First-principles data

Cr3FeCo4 (I4/mmm) by r²SCAN (remark: doubtful) -> near-Fermi-level density of states (DOS, window half-width ≈ 0.4 eV) 0.905 states/eV per atom, highest spin moment of any atom 2.642 μ_B
Rh2AgGe (Pm-3m) by GGA-PBEsol -> longitudinal wave velocity of the polycrystalline aggregate 4.875 km/s, aggregate shear-wave velocity VS 2.165 km/s, Debye temperature from elastic wave velocities 299.2 K